Within RPBE on r²SCAN geometries, Cu migration by the vacancy mechanism in V2N (P-31m) (on V's site, paired with a vacancy of V, rich limits set by the pure elements or spontaneous vacancies, ignoring other compounds) (remark: the same calculation in r2SCAN missed its lab check; diffusion in real samples may be far faster) is found to have an activation energy of diffusion with equilibrium vacancies (V-rich) of 4.85 eV and an activation energy of diffusion with equilibrium vacancies (N-rich) of 3.58 eV.
Within optB86b-vdW on r²SCAN geometries, rhodium diffusion by exchange with a vacancy in NiAl (nickel monoaluminide) (#221) (Ni-site species + V_Ni pair, chemical-potential range cut off by elemental precipitation or spontaneous vacancies, stability against other compounds not imposed) (remark: the same calculation in r2SCAN missed its lab check; diffusion in real samples may be far faster) is found to have an activation energy of diffusion with equilibrium vacancies (Ni-rich) of 3.97 eV and an activation energy of diffusion with equilibrium vacancies (Al-rich) of 2.90 eV.